DFT results

crystal	symmetry	case	functional	result
AgLi2Sn	#216	-	PBEsol	elastic stiffness coefficient c44 51.03 GPa; Poisson's ratio (Voigt–Reuss–Hill average) 0.290
Hf3TiB8	P6/mmm	-	PET-OMAD-S (machine-learned potential)	elastic stiffness coefficient c44 224.2 GPa; maximum phonon frequency at Γ (simulation cell) 826.9 cm⁻¹; mixing energy relative to TiB2 and HfB2 in the P6/mmm structure 15.24 meV atom⁻¹; Poisson's ratio (Voigt–Reuss–Hill average) 0.144; aggregate compressional wave velocity VP 7.226 km/s; transverse sound velocity vt of the polycrystalline aggregate 4.659 km/s
chalcopyrite GaLiTe2	-	at 1 GPa	PET-OMAD-S (machine-learned potential)	elastic stiffness coefficient c44 18.58 GPa; Poisson's ratio (Voigt–Reuss–Hill average) 0.328; aggregate compressional wave velocity VP 3.240 km/s; transverse sound velocity vt of the polycrystalline aggregate 1.641 km/s; ΘD (elastic) 179.6 K
SrZn5	P6/mmm	-	PET-OMAD-S (machine-learned potential)	elastic stiffness coefficient c44 42.72 GPa; Poisson's ratio (Voigt–Reuss–Hill average) 0.271; aggregate compressional wave velocity VP 4.100 km/s; transverse sound velocity vt of the polycrystalline aggregate 2.298 km/s; ΘD (elastic) 291.8 K